At the r²SCAN with half a core hole level, an O atom (neighbours Ga at 1.86 Å (which has 4 O), Ga at 1.91 Å (4 O), Ga at 1.93 Å (4 O)) in amorphous phase of In-Ga-Zn-O with 1:3:2 cation stoichiometry (pristine structure from quench run 5, 1 eV line broadening, absolute energy scale set by the measured peak of ZnO) (remark: such values missed their lab check; a learned potential made the glass) shows a X-ray absorption onset E_onset at the O K edge (0.25 Mb criterion) of 533.20 eV, an O K-edge XAS intensity-weighted average energy (IWAE, 528–548 eV) of 539.25 eV and an O K-edge XAS peak position (only peak) of 538.3 eV. According to HSE06, In-on-Hf substitutional defect near the amorphous HfO2/amorphous In3GaZn2O8 heterointerface (in a-HfO2 at 5.6 Å from interface 2, site with 6 bonds to O, E_F set at the a-In3GaZn2O8 valence-band edge, against tetragonal In and hcp Hf phases) (remark: one site in one model; a hybrid's energy for a metal is a doubtful reference; not checked against measurements) has a formation energy, charge state +1 of 6.16 eV, a formation energy, charge state 0 of 7.68 eV and a formation energy, charge state -1 of 8.80 eV. According to HSE06, an added F atom (bonded to 1 Hf at 2.11 Å and 1 Zr at 2.16 Å with an angle of 125°; 0.7 Å into the orthorhombic Hf0.5Zr0.5O2 from the interface) at an O vacancy with added F (charge -1; 0.7 Å into the orthorhombic Hf0.5Zr0.5O2 from the interface) in a stack of Hf0.5Zr0.5O2 (orthorhombic, (100) orientation) on SiO2 (amorphous) (remark: one small model of the interface; the alloy is an ordered stand-in) has a q_IAO(F) in the ground state of -0.51 e. At the DD-PBE0 on HSE06 geometries level, Zn on Ga's site next to a vacancy of P in zinc-blende GaP (F-43m) (charge +1, spin 1/2, about C3v symmetry, nucleus: Zn with 3 P at 2.30 Å, part of the defect, 4.32 Å from the atom with the most spin) (remark: this charge is never the stable one) shows a zinc-67 nuclear quadrupole coupling constant (NQCC) of 59.3 MHz and an atomic spin population (Voronoi partitioning) of 0.049 electrons. According to ωB97M-V//ωB97X-D3(BJ), the gas-phase ligand-exchange reaction TiHI3 + BH3 → TiH2I2 + BH2I (remark: not checked against measurements) has a Δ_rH(298 K) of 106.3 kJ mol⁻¹, a Gibbs free energy of reaction at 100 °C and 1 bar of 95.8 kJ mol⁻¹, a Gibbs free energy of reaction at 200 °C and 1 bar of 92.2 kJ mol⁻¹, a Gibbs free energy of reaction at 300 °C and 1 bar of 88.4 kJ mol⁻¹ and a Gibbs free energy of reaction at 400 °C and 1 bar of 84.4 kJ mol⁻¹. According to PW6B95-D3(BJ)//ωB97X-D3(BJ), the vapor-phase abstraction reaction of IrH(CO)4 with chlorine atoms producing Ir(CO)4 and HCl (remark: the same calculation in ωB97M-V missed its lab check on transition metals' reaction enthalpies; strong spin-orbit coupling is left out) has a Δ_rH(298 K) of -135.2 kJ mol⁻¹. According to r²SCAN+rVV10 on r²SCAN geometries, an extra Sn atom in hydrogenated amorphous carbon (a-C:H) with 36% H (charge +1, Fermi level at mid-gap, mean over cells' lowest sites) (remark: not checked against measurements; the glass is a bond-switching model; charge or spin leaves the guest in some cells) has an insertion energy relative to bulk Sn of 2.57 eV and a solution energy relative to a free Sn atom of -0.82 eV. At the r2SCAN level, Re diffusing by the vacancy mechanism in RhAl intermetallic (Pm-3m, cubic) (Al-site substitutional–vacancy pair, vacancy also on the Al site) shows a QTAIM charge of Re in the ground-state configuration of 0.22 e, a local magnetic moment on Re in the most stable configuration of 1.55 μB, a relaxation volume in the lowest-energy state of -1.0 Å3, a closest Re-Rh contact in the lowest-energy structure of 2.59 Å and a closest Re-Al contact in the lowest-energy structure of 2.95 Å. At the r2SCAN level, a Zn atom (bonded to 5 O; 3.72 Å from the defect) at an O vacancy (charge +2; the missing O was bonded to 3 In and 1 Zn; nearest metals In at 2.0 Å, Zn at 2.2 Å, In at 2.4 Å, In at 2.5 Å and In at 3.5 Å) in amorphous In-Zn-O with In:Zn = 1:1 (remark: not checked against measurements; a learned potential made the glass; without the cell's charged background, about 0.2 eV higher per unit of positive charge; with the core hole its sign may differ) shows a Zn 1s XPS binding energy shift (initial-state approximation) referenced to the mean of all Zn sites in the defect-free film of 0.28 eV and a Zn 1s BE shift (initial state only, same atom, defective minus pristine) of -0.05 eV. At the LAK on r²SCAN geometries level, a Ga atom (bonded to 4 O; 3.51 Å from the defect) at an O vacancy holding two H (charge +2; as one H on metal and a hydroxyl; the missing O was bonded to 2 Ga and 1 Zn; nearest metals Ga at 1.9 Å, Ga at 1.9 Å, Ga at 3.5 Å, Zn at 3.8 Å and Ga at 3.8 Å) in amorphous Ga-Zn oxide (Ga:Zn = 1:1) (remark: such values missed their lab check; a learned potential made the glass; includes a lasting rearrangement of the glass) shows a C_Q (e²qQ/h) of ⁷¹Ga of -17.7 MHz. According to r²SCAN+rVV10, the initially bare monoclinic HfO2 (-111) surface at a HBr coverage of 5.3 nm⁻² (1.31 nm² slab cell) (remark: a rebuilt layer, which a real surface needn't reach) has a shift of the vacuum level from the unmodified surface, relative to the potential deep in the slab of 0.92 eV. At the rev-vdW-DF2 level, the band of the Mo-F stretch of F bonded to Mo (the lower in wavenumber of 2 such; one mode per cell) at the reacting site after the step O-H* + MoF6 → O-MoF5* + HF on hydroxylated (0001) surface of α-Al2O3 at a bridging OH coverage of 15.3 nm⁻² (1.4 nm² per periodic cell) (remark: such values missed their lab check in r2SCAN+rVV10; the product may have lower forms; less sure, as it couples to atoms that were held) shows a harmonic frequency of 556 1/cm. According to CCSD(T)//ωB97X-D3(BJ), the gas-phase dissociative electron attachment e⁻ + Ir(Me-amd) → Ir + Me-amd⁻ (Me-amd: N,N'-dimethylacetamidinato) (remark: not checked against measurements; includes a large, rough spin-orbit shift) has a thermochemical onset at 0 K of 1.43 eV. At the PBEsol level, Mg₁ on bare wurtzite ZnO(10-10) (remark: the same calculation in r2SCAN+rVV10 missed its lab check on metal adatoms; the adatom is metastable, as it's lower once it enters or rearranges the surface) shows an E_ads (vs. isolated atom, negative = bound) of -1.976 eV. At the DD-r²SCAN level, an Ir substitutional on In in cubic InP (F-43m, cubic) (minimum-energy configuration at every charge state) (remark: the spin is unsure) shows a P_min (q = 0), lowest principal value of the elastic dipole tensor P_ij (P > 0 for expansion) of -10.5 eV, an intermediate eigenvalue of the elastic dipole tensor in charge state 0 (positive for lattice expansion) of -5.5 eV and a highest principal component of the elastic dipole tensor, P_max (charge state 0, positive for expansion of the host) of -5.5 eV. At the PBEsol ΔSCF on r²SCAN+rVV10 geometries level, a C atom (bonded to H, N and 2 C; one of 2 alike) of intact adsorbed SiH3(NiPr2) on Mo(110) surface with a 1/2 ML (2×1) oxygen overlayer in threefold sites (adsorbate coverage of 0.89 per nm²) (remark: not checked against measurements; at best metastable, as a reacted form is lower; the hole is probably overscreened in this small cell) shows a core-level C 1s binding-energy shift (relative to C bonded to H, N and 2 C in gaseous SiH3(NiPr2), after adding the adsorbate-free surface's work function) of -0.20 eV.